First-principles data

LiPd7As2 (I4/mmm) by r²SCAN => E_form -0.37 eV/atom
pyroxene-type BiGaO3 by r²SCAN => r2SCAN electronic dielectric constant 4.78
Ba3Al3N5 (P-1) by HSE => calculated energy gap 2.83 eV
quadruple perovskite YCu3Cr4O12 by HSE => calculated energy gap 1.45 eV
Si, substitutional vanadium by r²SCAN, against HSE06's band edges => acceptor charge transition level referenced to the VBM 0.54 eV, trap depth of the deepest defect level, relative to the nearest band edge 0.54 eV
Ba2Ho(BO3)2Cl (P21/m), start: r²SCAN, carriers: holes by G0W0@r²SCAN (remark: without spin-orbit coupling) => G₀W₀ quasiparticle hole mass in the direction of smallest mass 1.86 m_0, G0W0 hole effective mass along the heaviest direction 15.23 m_0, assured hole density-of-states effective mass (G0W0) 3.12 m_0, G0W0 Fermi surface complexity factor for holes 1.1, assured hole complexity factor (G0W0) 1.1
(131) HfPd5 surface (Cmmm) by r²SCAN (remark: on (131), O next to Hf, H to Hf and Pd) => r²SCAN barrier height ΔE‡ for dissociating adsorbed H2O 0.29 eV, r2SCAN transition-state energy for H2O dissociation -0.706 eV
Cd3Zn2TeSe4 (Imm2) by r²SCAN => theoretical density 5.55 g/cm3, energy relative to the most stable decomposition products 32 meV atom⁻¹, cohesive energy of the solid 2.58 eV/atom
Ca2Rh3Ga5 (Ibam) by r²SCAN => mean atomic volume 18.0 Å3/atom
Cu2MnTe2 (F-43m) by r²SCAN+rVV10 => theoretical density 6.78 g/cm3, energy relative to the most stable decomposition products 33 meV atom⁻¹, cohesive energy of the solid 3.58 eV/atom
CuZn16Sn15Sb16As16 (P1) by r²SCAN+rVV10 => net magnetic moment μ 0.00 μB per atom
TlBiS2 (R-3m) by a fit to the RPA's screening (on r²SCAN's bands) => inverse screening length 1.20 Å⁻¹
Cd5In2Te8 (I-4m2) by HSE => calculated Eg (direct) 1.50 eV, calculated E_gap with SO coupling 1.21 eV
(100) Sr6Al7O16 surface (I-43d) by r²SCAN => E_surf 1.01 J m-2
(120) Y17InIr6O36 surface (P1) by r²SCAN (remark: may be polar) => E_surf 1.58 J m-2
(0001) Ni2Cu surface (P-3m1) by RPBE => C adsorption energy (RPBE) 2.217 eV, E_ads of CH3 (RPBE) 0.83 eV, RPBE adsorption energy difference ΔE_C − ΔE_CH3 1.39 eV